Simulation summary

Si-B bond cleavage of the [SiF3-BH3]⁻ cluster (model of Si:B) by HF2⁻ (aq) (3 extra explicit H2O, [etchant] = 1 M, associative pathway) was studied in ωB97M-V/SMD//B3LYP-D4 (remark: this method missed its lab check; continuum solvation is poor at so high a charge), where its electronic energy of the product complex relative to the separated reactants equals -162.3 kJ/mol.

A surface Hf atom (bonded to 6 O, and to N of the adsorbate; 1.8 Å below the adsorbate-free surface's top heavy atom) beside the adsorbed product of the step O-Zr(C5H5)(NMe2)2* + H2O → O-Zr(C5H5)(NMe2)(OH)* + HNMe2 (earlier: ZrCp(NMe2)3 binds at O-H and loses NMe2 as HNMe2) on hydroxylated monoclinic HfO2 (-111) facet with 2.3 terminal OH and 2.3 μ-OH groups per nm² (adsorption density 0.76 nm⁻²) was studied in HSE06 ΔSCF on r2SCAN+rVV10 geometries (remark: its lab check passed, but had no case like this; the product may have lower forms; less sure for a transition metal in a compound), where its core-level Hf 4f7/2 binding-energy shift (relative to the substrate's own line) equals 0.04 eV.

Within r2SCAN+rVV10 on rev-vdW-DF2 geometries, an ordered monolayer of the phosphonic acid C2H7O3P (R-PO(OH)2 → RPO3H* + ½ H2, R = ethyl) on bare Ta(110) (4.35 molecules per nm², 1 per cell) (remark: this kind of calculation missed its lab check; such changes were mostly too negative) is found to have a change in work function on coating of -2.77 eV.

the ALD surface step SiH4* + Cl* → SiH3* + HCl* on Mo(321) with 7.2 nm⁻² of preadsorbed Cl (periodic surface cell of 1.11 square nanometres) was studied in harmonic transition-state theory on rev-vdW-DF2 (remark: this method missed its lab check on clean surfaces' barriers; an adsorbed state may be short-lived; it may split as it lands; the barrier may be far too high, as the path may not begin at the reactant's lowest pose; the layer rearranges into a higher form than its reference, and a lower one may exist; the path's real top is probably higher; a lower path, on which other bonds change too, may exist; only an estimate, as no saddle converged), where its log10 of the forward rate constant in s⁻¹ (200 °C, per site at unit coverages) equals -19.1, its log10 of the forward rate constant in s⁻¹ (300 °C, per site at unit coverages) equals -13.5 and its log10 of the forward rate constant in s⁻¹ (400 °C, per site at unit coverages) equals -9.5.

Within r2SCAN+rVV10, the band of the Zn-S stretch of SH bonded to Hf and Zn (mixed with the antisymmetric Hf-Cl stretch of Cl bonded to Hf; 2 modes per cell) at the reacting site after the step S-H* + HfCl4 → S-HfCl3* + HCl on zinc-blende ZnS(110), with one H2S for each top Zn, a third of them split into SH and H (1.2 nm² cell) (remark: the product may have lower forms) is found to have a mean length of the stretching bonds of 2.313 Å, a Cartesian force constant between the bond's two atoms (along the bond) of 4.9 eV/Å² and a share of the named motion in the band of 53 %.

atomic H on mixed-terminated (Ni/Si) NiSi(111) pre-dosed with 2.6 H per nm² (periodic surface cell of 1.16 square nanometres) was studied in rev-vdW-DF2, where its shortest bond from adsorbate H to surface Si equals 1.51 Å.

Within HSE06-D3(BJ)//r2SCAN+rVV10 with a ωB97M-V cluster correction, the etch step (*Si)2(*SiH)SiH + HCl(g) → (*Si)2SiHCl + *SiH2 (HCl breaking the Si-Si dimer bond; biaxially strained by +2%) on Si(100)-2×1 with the dangling bond of every dimer atom saturated by one H (lateral cell size: 1.23 nm²) (remark: r2SCAN+rVV10 missed its lab check on barriers) is found to have an activation barrier (from the adsorbed state) of 1.59 eV and an overall barrier (largest rise from any state to a later one) of 1.59 eV.

The etch step (*O)Si(OH)3 + H2O(g) + H2O(g) → *OH + H2O(g) + Si(OH)4(g) (H2O breaking the last Si-O back bond, with a second H2O as the proton's relay; once the site has reacted with 1 H2O) on hydroxylated α-quartz SiO2(0001) (9.7 geminal silanols/nm²) (lateral cell size: 1.44 nm²) was studied in HSE06-D3(BJ)//r2SCAN+rVV10 with a ωB97M-V cluster correction (remark: not checked against measurements), where its co-adsorption energy of both molecules before reaction (negative if bound) equals -1.23 eV.

An Ir_Ga center in beta-Ga2O3 (charge +1, spin 1/2, on the Ga site with 6 O at a mean 2.00 Å, about Cs symmetry, nucleus: Ga with 6 O at 1.91 to 2.14 Å, 3.13 Å from the atom with the most spin, mean of 2 alike) was studied in r2SCAN on HSE06 geometries, where its quadrupole coupling eQVzz/h of ⁶⁹Ga equals 10.6 MHz and its net spin on the atom (in its Voronoi cell) equals 0.002 electrons.

An O atom (bonded to 1 Ga and 3 Zn; 3.98 Å from the defect) at interstitial H (charge -1; as a hydroxyl; nearest metals Zn at 2.5 Å, Zn at 2.6 Å, Zn at 3.0 Å, Ga at 3.0 Å and Zn at 3.2 Å) in a-GaZnO (Ga:Zn = 1:1) was studied in LAK on r2SCAN geometries (remark: such values missed their lab check; a learned potential made the glass; metals trap two of the electrons), where its quadrupole coupling C_Q of ¹⁷O equals 2.21 MHz.

Within rev-vdW-DF2, an ordered monolayer of the alcohol C18H38O (R-OH → RO* + H*, R = octadecyl, H* on a surface anion) on bare tetragonal SrTiO3(001), SrO-ended (3.3 molecules per nm², 1 per cell) (remark: not checked against measurements) is found to have a reaction energy per molecule (from the uncoated surface and the gas, negative if favourable) of -2.75 eV and a reaction energy per area (from the uncoated surface and the gas, negative if favourable) of -9.1 eV/nm².

AlSb (F-43m) with Ge on 6.25% of the Al sites (1.1×10²¹ cm⁻³) (periodic array of neutral dopants, at the undoped r2SCAN+rVV10 lattice, no spin-orbit coupling) was studied in TASK on r2SCAN geometries (remark: not checked against measurements), where its theoretical mean energy of the majority-spin impurity band in the gap (above the valence band edge) equals 1.36 eV, its theoretical bottom of the majority-spin impurity band in the gap (above the valence band edge) equals 0.96 eV, its theoretical top of the majority-spin impurity band in the gap (above the valence band edge) equals 1.47 eV, its filling of the majority-spin impurity band in the gap equals 93 %, its share on Ge of the majority-spin impurity band in the gap equals 21 % and its share on Ge's neighbors of the majority-spin impurity band in the gap equals 53 %.

tetragonal (P42/nmc) ZrO2 with Y on 3.12% of the cation sites and Cl on 1.56% of the anion sites (stress-free, one quasi-random Zr31YO63Cl cell) was studied in r2SCAN+rVV10 (remark: not checked against measurements; the tetragonal cell is distorted, and is tetragonal only on average; the cell is held, and may deform if free), where its mean optical permittivity equals 5.05.

Within G0W0@ωB97X-D3(BJ)//ωB97X-D3(BJ), gaseous AlMe(CF3) (name: methyl(trifluoromethyl)aluminium) (remark: not checked against measurements) is found to have a binding energy of occupied level 13 (counted from the highest, with levels of like energy grouped) of 22.7 eV, a binding energy of occupied level 14 (counted from the highest, with levels of like energy grouped) of 37.4 eV and a binding energy of occupied level 15 (counted from the highest, with levels of like energy grouped) of 39.8 eV.

the gas-phase dissociative electron attachment e⁻ + Co(CO)(NO)(py) → Co(NO)(py)⁻ (rearranged) + CO (py: pyridine) was studied in PBE0-D3(BJ)//ωB97X-D3(BJ) (remark: not checked against measurements), where its thermochemical threshold energy at 0 K equals 0.67 eV.

Within r2SCAN-D4//ωB97X-D3(BJ), the vapor-phase conversion of MoH2Cl3 and AlH3 into MoH3Cl2 and AlH2Cl by exchange of ligands (remark: not checked against measurements) is found to have a reaction enthalpy at 298 K of -60.8 kJ/mol.